Simulation summary

| Compound | Space group | Theory | V/N [A^3/atom] |
|---|---|---|---|
| Ru3O4 | P2/m, no. 10 | r2SCAN | 11.1 |
| MoSbO5 | C2/c, no. 15 | r2SCAN+rVV10 | 12.5 |
| AgCu2AsO4 | C2/c | r2SCAN+rVV10 | 12.5 |
| YFe | Pnma, no. 62 | PBEsol | 19.8 |